Calculated properties

| Formula | Symmetry | System | Method | E_vac − E_F [eV] |
|---|---|---|---|---|
| LaRu2P2 | I4/mmm | (101) surface, 7.5 Å film | GGA-PBE | 4.76 |
| CuNiSb2(10-10) | P-3m1 | 10.5 Å thick | r²SCAN | 4.57 |
| FeCo | Pm-3m | (110) surface, 9.9 Å film | GGA-PBEsol | 4.99 |
| tetragonal LaC2(110) | - | 11.2 Å thick | r²SCAN | 2.27 |